Crystal	Space group	Case	Functional	Remark	Result
monoclinic LiNb₂O₅	Cc	-	DFT (r2SCAN)	-	volume per atom 11.4 Å3/atom
cubic Cs₃ScI₆	Fm3̄m	-	r²SCAN+rVV10	-	formation energy -1.59 eV per atom
tetragonal ThPtSi	I4₁md	-	PBEsol, Reuss's bound at 300 K	-	PBEsol Reuss bulk modulus KR at room temperature 147.3 GPa
NaGaO2	I-42d	-	r²SCAN, for one domain at 0 K	-	magnitude of d33 along [001] 0.0 pC/N
CoF2	P42/mnm	-	hybrid DFT (HSE06)	-	calculated band gap 5.03 eV
monoclinic In₃ICl₂	P2₁/m	-	r²SCAN+rVV10, averaged at 300 K	-	⟨mh*⟩ 0.32 m_e
tetragonal lithium metaborate (LiBO₂)	P4₁2₁2	-	DFT (r2SCAN)	-	ν of the strongest IR band within 770–1250 cm⁻¹ 859 cm⁻¹; fraction of the full-spectrum IR intensity in the strongest line between 770 and 1250 cm⁻¹ 31 %; IR intensity of the strongest mode between 770 and 1250 cm⁻¹ 1090 km/mol per formula unit; volume-normalised total infrared band strength in the range 770–1250 cm⁻¹ 75.31 km/mol per Å³
L12 MgPt₃	-	-	linear response in PBEsol	-	λep 0.45
trigonal HoCuS₂	P3m1	temperature: 300, carriers: holes, doping: 19	AMSET in r²SCAN with spin-orbit coupling	-	AMSET hole drift mobility at room temperature 46 cm2/V·s; Seebeck coefficient calculated with AMSET at room temperature and a hole concentration of 10¹⁹ cm⁻³ 304 μV K⁻¹; AMSET-calculated p-type power factor maximized over carrier concentration at room temperature 19.0 μW/(cm K²)
monoclinic ScAl₃O₆	Cm	-	hybrid DFT (HSE06)	-	calculated band gap 6.13 eV
tetragonal Sc₃IF₈	I4mm	-	DFT (r2SCAN)	without LO-TO splitting	top zone-centre optical mode 624 cm⁻¹
rhombohedral BiPaO₄	R3̄m	-	r²SCAN, of the electrons alone, at long wavelengths	-	optical refractive index 2.490; birefringence Δn 0.112
hexagonal CaCuP	P6₃/mmc	-	r²SCAN+rVV10	-	volume per atom 18.1 Å3/atom
Cu2BeZn	P4/mmm	-	DFT (r2SCAN)	-	density 7.62 g/cm^3; cohesive energy per atom 3.37 eV per atom; D(EF) 0.237 per eV per atom
orthorhombic Na₂CrSe₂	Ibam	-	r²SCAN+rVV10	-	mh* along the heaviest direction 6.98 m_e; separation ΔE between the top valence band and the next lower band at the hole band edge 0.05 eV; minimum energy separation to the next conduction band for states near the CBM 0.03 eV; minimum energy spacing between the highest and second-highest valence bands near the band edge 0.00 eV
monoclinic AsOBr	P2₁	-	r²SCAN+D4	-	volume per atom 24.1 Å3/atom